We ran HSE06 ΔSCF on r2SCAN+rVV10 geometries on a Xe atom (in FXe; bonded to F, and to O of the surface) of reacted XeF2 (split into FXe (on O) and F (on Si)) on amorphous SiO₂ surface at a coverage of 4.1 OH per nm² (areal coverage of 0.69 per square nanometer) (remark: not checked against measurements; one small patch, and a learned potential made the glass; the surface is metastable, as it has a lower form; other products may be lower; less sure, as electrons probably drifted into a level that the hole pulls down) and found that its core-level Xe 3d5/2 binding-energy shift (relative to Xe bonded to 2 F in gaseous XeF2) is -1.32 eV. When a Xe atom (no bond to the surface) of reacted XeF2 (split into Xe (with no bond to the surface) and 2 × F (on Si)) on bare Si(100), with buckled dimers (p(2×2)) (coverage 0.85 per nm²) is calculated with r2SCAN ΔSCF on r2SCAN+rVV10 geometries (remark: not checked against measurements; other products may be lower), the core-level Xe 3d5/2 binding-energy shift (relative to Xe bonded to 2 F in gaseous XeF2) is -4.25 eV, the initial-state part of the Xe 3d5/2 shift (relative to Xe bonded to 2 F in gaseous XeF2) is -2.47 eV and the final-state (screening) part of the Xe 3d5/2 shift (relative to Xe bonded to 2 F in gaseous XeF2) is -1.78 eV.